DFT results

formula	symmetry	functional	remark	electronic contribution to the electro-optic coefficient r23 [pm/V]	electronic contribution to the electro-optic coefficient r42 [pm/V]	electronic contribution to the electro-optic coefficient r53 [pm/V]	electronic contribution to the electro-optic coefficient r31 [pm/V]	electronic contribution to the electro-optic coefficient r11 [pm/V]	electronic contribution to the electro-optic coefficient r33 [pm/V]
ordered Sc0.25Al0.75N	Cm	DFT-r2SCAN	signs depend on the cell's orientation	-1.37	-1.35	-0.54	-0.55	-0.32	0.00